DFT results

We ran PBEsol on HSE06 geometries on the point defect H$_\text{i}$ in zinc-blende Si$_{0.5}$Ge$_{0.5}$ (F$\bar{4}$3m) (an ordered alloy, charge 0, spin 1/2, about C3v symmetry, nucleus: Ge with 4 Si at 2.38 to 2.41 Å and 1 H at 2.69 Å, 3.86 Å from the atom with the most spin, mean of 3 alike) (remark: this charge is never the stable one; probably depends on the cell's size; sensitive to the k-mesh; the isotropic part lacks core polarization) and found that its isotropic ⁷³Ge hyperfine coupling a is -2.45 MHz and its axial ⁷³Ge hyperfine coupling b (A∥ = a + 2b) is -0.81 MHz.